Simulation summary

r2SCAN meta-GGA run on GaCo4Fe3 (R-3m) finished: heat of formation = -0.2 eV/atom